formula  symmetry  case  functional  remark  result
Pt7Ge2Si2  #156  -  DFT (PBEsol)  -  mean atomic volume 16.2 Å3/atom
C10H12O8  P-1  at 3 GPa  mBJ  -  calculated minimum vertical band gap 4.098 eV
Sn2SeSO10  C2  at 4.5 GPa  HSE06 hybrid DFT  -  mean atomic volume 13.0 Å3/atom
Si4CSn2Ge  #1  -  HISS  -  calculated energy gap 0.00 eV
Nb8Cr  #139  -  HSE06 hybrid DFT  -  mean atomic volume 17.1 Å3/atom
Hf3CrN4  #166  -  PBEsol+DMFT  -  largest persistent d-electron local moment in the paramagnet 1.801 μB; max. d-shell μ_inst 2.360 μB
YSc3O6  #148  -  WC  doubtful: it includes the strain energy of another functional's geometry  formation enthalpy -3.54 eV per atom
V2Bi5O12  #12  FM spin arrangement  r2SCAN meta-GGA  -  hole effective mass (harmonic mean over directions) 1.360 m_e; largest on-site spin moment 0.541 μB
Sr2LuFeO6  Fm-3m  +1% biaxial strain in the (001) plane  DFT (PBEsol)  not the ground state  mean atomic volume 12.7 Å3/atom
Tl2MnSiTe4  I-42m  -  WC  -  net magnetization 0.00 μB/atom
Ti4MoGa  #124  -  r2SCAN+rVV10  -  density of states N(E) averaged over approximately E_F ± 0.4 eV 1.163 states/eV per atom
MnIr2Sn4  #166  -  MACE-MPA-0 (machine-learned potential)  not the ground state  elastic constant C44 23.97 GPa; isotropic Poisson ratio (VRH) 0.409; longitudinal sound speed in the polycrystalline material 3.386 km/s; S-wave velocity of the polycrystalline material 1.331 km/s; Debye temperature from elastic constants 165.8 K
TiSnTaTe6  P3m1  -  rVV10  -  mean atomic volume 29.9 Å3/atom
Ge2Si5C  #156  -  v2-sregTM  -  density of states N(E) averaged over approximately E_F ± 0.2 eV 0.108 states/eV per atom
K2PbMnV2O8  #164  -  N12  doubtful: it includes the strain energy of another functional's geometry  formation enthalpy -1.93 eV per atom
Ba2CaS3  #164  -  DFT-LDA  -  mean atomic volume 27.8 Å3/atom